Simulation summary

PET-OMAD-S (machine-learned potential) predicts that the (100) surface plane of MnP-type PtSi (11.2 Å thick film) has a γ_surf of 1.64 J m-2.
PBEsol gives the (110) surface plane of GaP (3.8 Å thick film) a γ_surf of 0.71 J m-2. As measured, it has a surface energy of 1.5 J/m² (single crystal, (110) face, indentation bend fracture).
LDA predicts that the (100) surface plane of LiAg3 (space group No. 139) (4.0 Å thick film) (remark: doubtful: it includes the strain energy of another functional's geometry) has a γ_surf of 1.15 J m-2.
r2SCAN gives the (11-20) surface plane of SnPbSTe (space group No. 160) (8.8 Å thick film) a γ_surf of 0.19 J m-2.
PBEsol predicts that the (010) surface plane of In2AlAs3 (space group No. 44) (18.9 Å thick film) has a γ_surf of 0.57 J m-2.
r2SCAN predicts that the (110) surface of EuSrO2 (space group P4/mmm) (7.7 Å film) (remark: doubtful: it includes the strain energy of another functional's geometry) has a γ_surf of 0.63 J m-2.
PBE gives the (100) surface plane of alpha-cristobalite SiO2 (space group No. 92) (7.6 Å thick film) a γ_surf of 0.52 J m-2. As measured, SiO2 (amorphous) has a mean surface energy of 0.259 J/m² (296 K, surface enthalpy, dried precipitated silica gel, heat of solution calorimetry).
PBE gives the (100) surface plane of Cu3In2AlO6 (space group No. 12) (21.4 Å thick film) a γ_surf of 1.59 J m-2.
PBEsol predicts that the (10-10) surface plane of KAlMo2O8 (space group No. 164) (9.7 Å thick film) (remark: doubtful: it includes the strain energy of another functional's geometry) has a γ_surf of 1.99 J m-2.
PBEsol predicts that the (11-20) surface plane of NaLuS2 (space group No. 166) (5.8 Å thick film) has a γ_surf of 1.03 J m-2.
LDA gives the (010) surface plane of In5NP3As (space group No. 44) (4.1 Å thick film) (remark: doubtful: it includes the strain energy of another functional's geometry) a γ_surf of 0.64 J m-2.
MS2 gives the (100) surface of GaPO4 (space group I-4) (10.0 Å film) (remark: doubtful: it includes the strain energy of another functional's geometry) a γ_surf of 0.91 J m-2.
r2SCAN predicts that the (010) surface plane of CsGeBr2Cl (space group No. 8) (16.0 Å thick film) has a γ_surf of 0.09 J m-2.
MACE-MPA-0+D3(BJ) (machine-learned potential) gives the (0001) surface plane of beta-Si3N4 (5.8 Å thick film) a γ_surf of 3.00 J m-2. In the lab, Si3N4 (phase not stated) shows a mean surface energy of 1.8 J/m² (powder, clean, not oxidised).
r²SCAN+D3(BJ) predicts that the (100) surface of Cd2ZnTe3 (space group Imm2) (4.5 Å film) (remark: doubtful: it includes the strain energy of another functional's geometry) has a γ_surf of 0.33 J m-2.
PET-OMAD-S (machine-learned potential) gives the (11-20) surface plane of YAuGe (space group No. 186) (9.0 Å thick film) a γ_surf of 1.36 J m-2.